Computed values

Crystal & Symmetry & Case & Method & Activation energy for lithium migration by the vacancy mechanism along the most favourable path, calculated with HSE06 [eV] \\
\hline
Li6Sn2O7 & P-1 & ion: Li, by: vacancy, directions: 1 & a search for hops corrected in HSE06 (with a learned potential, which alone relaxed some or all structures) & 0.87 \\